First-principles data

When the etch step (*O)Si(CH3)3 + HF(g) + HF(g) → (*O)SiF(CH3)2 + CH4(g) + HF(g) (HF replacing CH3, with a second HF as the proton's relay) on α-cristobalite SiO2(101) with 2.4 OSiMe3 and 2.4 OH per nm² (1.63 nm² cell) is calculated with transition-state theory on ωB97M-V//r²SCAN+rVV10 (remark: r2SCAN+rVV10 missed its lab check on barriers; a higher saddle may lie on the way; this method's largest rise lies between other states), the log10(k/s⁻¹) from the adsorbed state at 25 °C is -20.6, the log10(k/s⁻¹) from the adsorbed state at 250 °C is -6.3 and the log10(k/s⁻¹) from the adsorbed state at 600 °C is 1.3.